Task: estimate the r2SCAN result for B at the Σ5 (210)/[001] symmetric tilt GB in body-centred cubic Mo (preferred interstitial site, areal solute density 1/0.89 nm⁻²) (remark: this method missed its lab check).
Answer: energy of the segregated solute minus that of the solute on an interstitial site in bulk Mo -3.18 eV